Computed values

According to HSE06, Ca incorporated on the Al sublattice neighboring Zr incorporated on the Al sublattice (Ca_Al–Zr_Al) in wurtzite AlN (space group P63mc) (charge +1, spin 1/2, about C1 symmetry, nucleus: Ca with 5 N at 2.16 to 2.76 Å, part of the defect, 2.19 Å from the atom with the most spin) (remark: the isotropic part lacks core polarization) has an a_iso for calcium-43 of -18.2 MHz and an anisotropic ⁴³Ca hyperfine constant b (A∥ = a + 2b) of -8.92 MHz.